Computed values

HSE06 predicts that a neutral calcium self-interstitial (Ca(i)) in Ca1 P4 Sr2 [Cc, No. 9] (28-atom cell) has a computed largest spacing between adjacent energy levels near the Fermi level of 0.875 eV and a computed energy gap between occupied and unoccupied states of 0.875 eV.

N12 predicts that zinc at the gold position (Zn(Au)) (4-fold site) in Au1 Cl3 Fr1 [I4/mmm, No. 139] (1 in 8) (remark: doubtful: the moment doesn't fit the electron count, so bands are partly filled on this k-mesh) has a computed largest spacing between adjacent energy levels near the Fermi level of 1.662 eV and a computed energy gap between occupied and unoccupied states of 0.000 eV.

WC gives In2 O6 Si1 Zn1 [R-3, No. 148] a computed largest spacing between adjacent energy levels near the Fermi level of 1.675 eV and a computed energy gap between occupied and unoccupied states of 1.675 eV.

HISS gives KNaHg2Br6 [R-3] a computed largest spacing between adjacent energy levels near the Fermi level of 3.673 eV and a computed energy gap between occupied and unoccupied states of 3.673 eV.

B3PW91 gives Ag1 Al2 Cu1 S4 [I-42m, No. 121] a computed largest spacing between adjacent energy levels near the Fermi level of 2.946 eV and a computed energy gap between occupied and unoccupied states of 2.946 eV.

HISS gives the neutral cadmium vacancy (V(Cd)) (next to 3 S and 1 Se) in Cd1 S2 Se1 Zn2 [Cm, No. 8] (36-atom cell) (remark: doubtful: the moment doesn't fit the electron count, so bands are partly filled on this k-mesh) a computed largest spacing between adjacent energy levels near the Fermi level of 2.163 eV, a computed energy gap between occupied and unoccupied states of 0.000 eV, a total spin moment per cell of 1 μ_B and a maximum spin magnetic moment on a single atom of 0.235 μ_B.

HSE06 gives Se substituting for Cu in CuInTe2 [I-42d] (1 in 8) a computed largest spacing between adjacent energy levels near the Fermi level of 1.093 eV and a computed energy gap between occupied and unoccupied states of 0.000 eV. In experiments on undoped CuInTe2 (chalcopyrite, I-42d), the band gap is 0.95 eV (298 K).

HSE06 gives Li2PdTeO6 [R3] a computed largest spacing between adjacent energy levels near the Fermi level of 3.685 eV and a computed energy gap between occupied and unoccupied states of 3.685 eV.

DD-RSH-CAM gives Mn2SCl2 [C2/m] a computed largest spacing between adjacent energy levels near the Fermi level of 5.164 eV, a computed energy gap between occupied and unoccupied states of 5.164 eV and a maximum spin magnetic moment on a single atom of 4.646 μ_B.

DD-RSH-CAM gives the neutral oxygen vacancy (V(O)) in Ba2 Mg2 O1 Sb2 [P63/mmc, No. 194] (42-atom cell) (remark: doubtful) a computed largest spacing between adjacent energy levels near the Fermi level of 0.786 eV.

r2SCAN+rVV10 gives strontium tungsten oxide (SrWO4) [C2/c, No. 15] a computed largest spacing between adjacent energy levels near the Fermi level of 4.944 eV and a computed energy gap between occupied and unoccupied states of 4.944 eV.

HSE06+D3(BJ) gives arsenic at the germanium position (As(Ge)) (site 2 of 2) in Ge1 N1 O2 [Pm, No. 6] (1 in 8) a computed largest spacing between adjacent energy levels near the Fermi level of 2.394 eV, a computed energy gap between occupied and unoccupied states of 1.665 eV, a total spin moment per cell of 1 μ_B and a maximum spin magnetic moment on a single atom of 0.217 μ_B.

r2SCANh gives lithium at the silver position (Li(Ag)) in 3R-silver indium oxide (1 in 7) a computed largest spacing between adjacent energy levels near the Fermi level of 1.708 eV and a computed energy gap between occupied and unoccupied states of 1.708 eV. Experiment gives undoped AgInO2 (α, delafossite, R-3m) a band gap of 1.9 eV.

HLE17 predicts that lead at the indium position (Pb(In)) in As4 Ba3 In2 [C2/m, No. 12] (1 in 6) has a computed largest spacing between adjacent energy levels near the Fermi level of 0.466 eV and a computed energy gap between occupied and unoccupied states of 0.000 eV.

M05-2X gives the neutral oxygen vacancy (V(O)) in alpha-K3NiO2 (24-atom cell) a computed largest spacing between adjacent energy levels near the Fermi level of 3.586 eV, a computed energy gap between occupied and unoccupied states of 3.586 eV, a total spin moment per cell of 4 μ_B and a maximum spin magnetic moment on a single atom of 1.044 μ_B.

DD-r2SCANH gives sulfur at the oxygen position (S(O)) (next to 4 Al) in magnesium aluminum oxide (MgAl2O4) [Cmcm, No. 63] (6.25% S) a computed largest spacing between adjacent energy levels near the Fermi level of 7.328 eV and a computed energy gap between occupied and unoccupied states of 7.328 eV.

r2SCAN predicts that a neutral Li interstitial in Sr2YAsO6 [R-3] (30-atom cell) has a computed largest spacing between adjacent energy levels near the Fermi level of 2.977 eV and a computed energy gap between occupied and unoccupied states of 0.292 eV.

r2SCAN+SOC gives chlorine at the oxygen position (Cl(O)) (next to 1 Hf and 2 Sn) in Hf1 O4 Sn1 [Pmmm, No. 47] (6.25% Cl) a computed largest spacing between adjacent energy levels near the Fermi level of 2.253 eV and a computed energy gap between occupied and unoccupied states of 0.000 eV.

HSE06 predicts that P substituting for N in Sr4N2BrI [R-3m] (1 in 8) has a computed largest spacing between adjacent energy levels near the Fermi level of 2.627 eV and a computed energy gap between occupied and unoccupied states of 2.627 eV.

MN12-SX gives CdZn3Te4 [P1] a computed largest spacing between adjacent energy levels near the Fermi level of 1.884 eV and a computed energy gap between occupied and unoccupied states of 1.884 eV.

HSE03 gives Na2Cu3Ge4O12 [P-1] (remark: not the ground state; doubtful: this method may have relaxed the cell to another structure than the given one) a computed largest spacing between adjacent energy levels near the Fermi level of 3.373 eV and a computed energy gap between occupied and unoccupied states of 3.373 eV.

PBEsol predicts that Te substituting for I in CsRbBrI [P4/mmm] (12.5% Te) has a computed largest spacing between adjacent energy levels near the Fermi level of 2.924 eV and a computed energy gap between occupied and unoccupied states of 0.000 eV.

HSE06 gives As1 Au1 Sn1 [P1, No. 1] a computed largest spacing between adjacent energy levels near the Fermi level of 0.270 eV and a computed energy gap between occupied and unoccupied states of 0.270 eV.

HSEsol predicts that wolframite-type indium orthovanadate has a computed largest spacing between adjacent energy levels near the Fermi level of 2.999 eV and a computed energy gap between occupied and unoccupied states of 2.999 eV.